Relaxed structures from a DFT study of interstitial H in SiC (F-43m)

They can include metastable forms and reference structures, such as a clean host or a free molecule. Learned potentials proposed many of the starting structures, and made any amorphous part.

A periodic cell (C108HSi108, net moment 1 μB), relaxed in HSE06:
217
Lattice="0 13.0701 0 -13.0701 0 0 0 0 13.0701" pbc="T T T"
Si -8.714 0 0
Si -10.892 2.179 0
Si -6.542 2.181 0.003
Si -2.176 2.181 0.002
Si -13.069 4.358 0
Si -8.715 4.358 0
Si -4.36 4.363 0.003
Si -10.892 6.535 0
Si -6.537 6.536 0
Si -2.178 6.535 0
Si -8.714 8.713 0
Si -4.357 8.713 0
Si 0.001 8.712 0
Si -10.891 10.89 0
Si -6.537 10.89 0
Si -2.176 10.885 0.003
Si -13.064 13.067 0.003
Si -4.36 13.067 0.002
C -11.979 1.089 1.091
C -7.627 1.089 1.091
C -3.268 1.089 1.112
C -9.803 3.268 1.089
C -5.447 3.268 1.09
C -1.086 3.271 1.093
C -11.98 5.447 1.089
C -7.625 5.446 1.089
C -3.268 5.448 1.091
C -9.803 7.624 1.089
C -5.447 7.624 1.089
C -1.089 7.624 1.089
C -11.981 9.802 1.089
C -7.625 9.802 1.089
C -3.268 9.8 1.091
C -9.803 11.98 1.089
C -5.45 11.977 1.093
C -1.089 11.98 1.09
Si -10.891 0 2.179
Si -6.537 0 2.18
Si -13.069 2.179 2.18
Si -8.715 2.179 2.18
Si -4.36 2.181 2.185
Si -10.892 4.357 2.178
Si -6.536 4.358 2.179
Si -2.178 4.358 2.18
Si -8.714 6.535 2.178
Si -4.357 6.536 2.18
Si 0 6.535 2.178
Si -10.892 8.713 2.178
Si -6.536 8.713 2.178
Si -2.178 8.712 2.179
Si -8.714 10.891 2.178
Si -4.357 10.89 2.18
Si 0.001 10.891 2.179
Si -2.176 13.067 2.185
C -9.803 1.089 3.268
C -5.449 1.089 3.269
C -1.087 1.089 3.269
C -11.98 3.268 3.268
C -7.625 3.268 3.268
C -3.268 3.27 3.269
C -9.803 5.446 3.267
C -5.447 5.446 3.268
C -1.089 5.447 3.268
C -11.981 7.624 3.267
C -7.625 7.624 3.267
C -3.268 7.624 3.268
C -9.803 9.802 3.267
C -5.447 9.802 3.268
C -1.089 9.802 3.268
C -11.981 11.98 3.268
C -7.625 11.98 3.268
C -3.268 11.978 3.269
Si -8.714 0 4.357
Si -4.357 0 4.357
Si 0.001 0 4.357
Si -10.892 2.179 4.357
Si -6.537 2.179 4.357
Si -2.178 2.179 4.357
Si -8.714 4.357 4.357
Si -4.357 4.358 4.357
Si 0 4.357 4.357
Si -10.892 6.535 4.356
Si -6.536 6.535 4.357
Si -2.178 6.535 4.357
Si -8.714 8.713 4.356
Si -4.357 8.713 4.357
Si 0 8.713 4.357
Si -10.892 10.891 4.357
Si -6.536 10.891 4.357
Si -2.178 10.89 4.357
C -11.98 1.089 5.446
C -7.626 1.089 5.445
C -3.268 1.089 5.446
C -9.803 3.268 5.446
C -5.447 3.268 5.446
C -1.089 3.268 5.446
C -11.981 5.446 5.446
C -7.625 5.446 5.445
C -3.268 5.447 5.445
C -9.803 7.624 5.446
C -5.446 7.624 5.446
C -1.089 7.624 5.445
C -11.981 9.802 5.446
C -7.625 9.802 5.446
C -3.268 9.801 5.445
C -9.803 11.981 5.445
C -5.447 11.98 5.445
C -1.089 11.98 5.446
Si -10.892 0 6.534
Si -6.537 0 6.534
Si -2.178 0 6.534
Si -8.714 2.179 6.534
Si -4.357 2.179 6.534
Si 0.001 2.179 6.534
Si -10.892 4.357 6.534
Si -6.536 4.357 6.535
Si -2.178 4.358 6.534
Si -8.714 6.535 6.535
Si -4.357 6.535 6.534
Si 0 6.535 6.534
Si -10.892 8.713 6.535
Si -6.536 8.713 6.534
Si -2.178 8.713 6.534
Si -8.714 10.891 6.534
Si -4.357 10.89 6.534
Si 0 10.891 6.535
C -9.803 1.089 7.623
C -5.449 1.089 7.622
C -1.087 1.089 7.622
C -11.981 3.268 7.623
C -7.625 3.268 7.623
C -3.268 3.27 7.622
C -9.803 5.446 7.624
C -5.447 5.447 7.623
C -1.089 5.446 7.623
C -11.981 7.624 7.624
C -7.625 7.624 7.624
C -3.268 7.624 7.623
C -9.803 9.802 7.624
C -5.447 9.802 7.623
C -1.089 9.801 7.623
C -11.98 11.98 7.623
C -7.625 11.98 7.623
C -3.268 11.978 7.622
Si -13.069 0 8.711
Si -8.715 0 8.712
Si -10.891 2.179 8.712
Si -6.537 2.179 8.711
Si -2.176 2.181 8.706
Si -8.714 4.357 8.713
Si -4.357 4.358 8.711
Si 0.001 4.358 8.712
Si -10.892 6.535 8.713
Si -6.536 6.535 8.713
Si -2.178 6.536 8.712
Si -8.714 8.713 8.713
Si -4.357 8.712 8.711
Si 0 8.713 8.713
Si -10.892 10.891 8.713
Si -6.536 10.891 8.712
Si -2.178 10.89 8.711
Si -4.36 13.067 8.706
C -11.979 1.089 9.8
C -7.627 1.089 9.8
C -3.268 1.089 9.78
C -9.803 3.268 9.802
C -5.45 3.271 9.799
C -1.089 3.268 9.801
C -11.981 5.446 9.802
C -7.626 5.447 9.802
C -3.268 5.448 9.8
C -9.803 7.624 9.802
C -5.447 7.624 9.802
C -1.089 7.624 9.802
C -11.98 9.801 9.802
C -7.625 9.802 9.802
C -3.268 9.8 9.8
C -9.803 11.98 9.802
C -5.447 11.98 9.801
C -1.086 11.977 9.798
Si -10.892 0 10.891
Si -13.064 2.181 10.888
Si -8.714 2.179 10.891
Si -4.36 2.181 10.889
Si -10.891 4.358 10.891
Si -6.537 4.358 10.891
Si -2.176 4.363 10.888
Si -8.714 6.535 10.891
Si -4.357 6.535 10.891
Si 0.001 6.536 10.891
Si -10.892 8.713 10.891
Si -6.537 8.712 10.891
Si -2.178 8.713 10.891
Si -13.069 10.89 10.891
Si -8.715 10.89 10.891
Si -4.36 10.885 10.888
Si -6.542 13.067 10.888
Si -2.176 13.067 10.889
C -9.803 1.089 11.981
C -5.469 1.089 11.981
H -3.268 1.089 11.981
C -1.067 1.089 11.981
C -11.979 3.27 11.981
C -7.627 3.27 11.98
C -3.268 3.29 11.981
C -9.803 5.447 11.981
C -5.449 5.448 11.98
C -1.087 5.448 11.981
C -11.98 7.624 11.981
C -7.626 7.624 11.981
C -3.268 7.624 11.981
C -9.803 9.801 11.981
C -5.449 9.8 11.981
C -1.087 9.8 11.98
C -11.979 11.978 11.98
C -7.627 11.978 11.981
C -3.268 11.958 11.981
